DFT results

When an ordered monolayer of the carboxylic acid C7HF5O2 (R-COOH → RCOO* + H*, R = pentafluorophenyl, H* on a surface anion) on uncoated wurtzite-phase ZnO (10-10) is calculated with rev-vdW-DF2 (remark: this kind of calculation missed its lab check), the packing density with the lowest energy per molecule (out of 2.39, 2.98 and 3.98) is 2.98 molecules/nm².

When the Ta–Sr complex (Ta_Hf–Sr_Hf) in monoclinic HfO2 (P21/c, monoclinic) (charge 0, spin 1/2, about C1 symmetry, nucleus: Hf with 7 O at 2.03 to 2.23 Å, 3.09 Å from the atom with the most spin) is calculated with PBEsol on HSE06 geometries, the net spin on the atom (in its Voronoi cell) is -0.003 electrons.